Computed values

| Formula | Symmetry | Functional | Result |
|---|---|---|---|
| RbSeO2Cl | P2_1/m, No. 11 | r2SCAN+SOC | SOC-induced valence-band spin splitting 0.00 meV; valence-band linear Rashba/Dresselhaus spin-splitting coefficient 0.00 eV Å; conduction-band spin splitting Δc 0.00 meV; conduction band spin splitting parameter αc 0.00 eV Å |
| gunningite (ZnSO4·H2O) | - | r2SCAN+SOC | SOC-induced valence-band spin splitting 0.00 meV; valence-band linear Rashba/Dresselhaus spin-splitting coefficient 0.00 eV Å; conduction-band spin splitting Δc 0.00 meV; conduction band spin splitting parameter αc 0.00 eV Å |
| CsBiSiS4 | P2_1/c, No. 14 | r2SCAN+SOC | SOC-induced valence-band spin splitting 0.00 meV; valence-band linear Rashba/Dresselhaus spin-splitting coefficient 0.00 eV Å; conduction-band spin splitting Δc 0.00 meV; conduction band spin splitting parameter αc 0.00 eV Å |
| Ta2O3(SeO4)2 | R-3m, No. 166 | r2SCAN+SOC | SOC-induced valence-band spin splitting 0.00 meV; valence-band linear Rashba/Dresselhaus spin-splitting coefficient 0.00 eV Å; conduction-band spin splitting Δc 0.00 meV; conduction band spin splitting parameter αc 0.00 eV Å |
| Rb6BaI8 | Fm-3m, No. 225 | r2SCAN+SOC | SOC-induced valence-band spin splitting 0.00 meV; valence-band linear Rashba/Dresselhaus spin-splitting coefficient 0.00 eV Å; conduction-band spin splitting Δc 0.00 meV; conduction band spin splitting parameter αc 0.00 eV Å |
| IrAsTe | P2_13, No. 198 | r2SCAN+SOC | SOC-induced valence-band spin splitting 80 meV; conduction-band spin splitting Δc 0.00 meV; conduction band spin splitting parameter αc 0.05 eV Å |
| Ge(N2H6)F6·H2O | Pnma, No. 62 | r2SCAN+SOC | SOC-induced valence-band spin splitting 0.00 meV; valence-band linear Rashba/Dresselhaus spin-splitting coefficient 0.00 eV Å; conduction-band spin splitting Δc 0.00 meV; conduction band spin splitting parameter αc 0.00 eV Å |
| Ca3OSe2 | C2/c, No. 15 | r2SCAN+SOC | SOC-induced valence-band spin splitting 0.00 meV; valence-band linear Rashba/Dresselhaus spin-splitting coefficient 0.00 eV Å; conduction-band spin splitting Δc 0.00 meV; conduction band spin splitting parameter αc 0.00 eV Å |
| Ga2PoS4 | I4/m, No. 87 | r2SCAN+SOC | SOC-induced valence-band spin splitting 0.00 meV; valence-band linear Rashba/Dresselhaus spin-splitting coefficient 0.00 eV Å; conduction-band spin splitting Δc 0.00 meV; conduction band spin splitting parameter αc 0.00 eV Å |
| Ag2CO3 (silver carbonate) | P2_1/m, No. 11 | r2SCAN+SOC | SOC-induced valence-band spin splitting 0.00 meV; valence-band linear Rashba/Dresselhaus spin-splitting coefficient 0.00 eV Å; conduction-band spin splitting Δc 0.00 meV; conduction band spin splitting parameter αc 0.00 eV Å |
| C7H6AuCl3N2 | Cc, No. 9 | r2SCAN+SOC | SOC-induced valence-band spin splitting 0.00 meV; conduction-band spin splitting Δc 2 meV |
| HfZrGe2O8 | I-4m2 | r2SCAN+SOC | SOC-induced valence-band spin splitting 0.00 meV; conduction-band spin splitting Δc 0.00 meV |
| Na3AuH4 | Pmn2_1, No. 31 | r2SCAN+SOC | SOC-induced valence-band spin splitting 10 meV; valence-band linear Rashba/Dresselhaus spin-splitting coefficient 0.13 eV Å; conduction-band spin splitting Δc 74 meV |
| Cu2MgO4 | I41/a | r2SCAN+SOC | SOC-induced valence-band spin splitting 0.00 meV; valence-band linear Rashba/Dresselhaus spin-splitting coefficient 0.00 eV Å; conduction-band spin splitting Δc 0.00 meV; conduction band spin splitting parameter αc 0.00 eV Å |
| C4H13GaN2 | P-1 | r2SCAN+SOC | SOC-induced valence-band spin splitting 0.00 meV; valence-band linear Rashba/Dresselhaus spin-splitting coefficient 0.00 eV Å; conduction-band spin splitting Δc 0.00 meV; conduction band spin splitting parameter αc 0.00 eV Å |
| HfTcPtAl | F-43m, No. 216 | r2SCAN+SOC | SOC-induced valence-band spin splitting 17 meV; conduction-band spin splitting Δc 7 meV |